DFT results

1. aqueous [Cd(C3H3O4)(H2O)5]⁺, octahedral, singlet, ligand bound by 1 carboxyl O, protonated at carboxyl O; ligand, in any protonation state: malonate: B3LYP-D4/C-PCM with no outer waters bond length r(Cd–O) to the ligand's carboxyl group 2.278 angstrom, distance from Cd to the nearest coordinated water oxygen 2.338 angstrom, d<sub>max</sub>(Cd–OH2) 2.362 angstrom